| compound | functional | result |
|---|---|---|
| gas-phase reaction SiH2Br2 → SiHBr + HBr | r2SCAN-D4//PBE0-D3(BJ) | molar enthalpy of reaction, Δ_rH_m, at 298 K 284.7 kJ/mol |
| lone Ru adatom on 3% biaxially compressed Mo(110) | r2SCAN+rVV10 | shortest distance to an Mo atom at the transition state of the lowest-barrier hop 2.32 Å; adatom height at the transition state of the easiest hop, relative to the clean surface's outermost atom 1.84 Å; Bader charge at the transition state of the lowest-barrier hop -0.53 e; abs(m<sub>s</sub>) of the adatom from Hirshfeld partitioning, saddle point of the lowest-barrier hop 0.32 μ_B |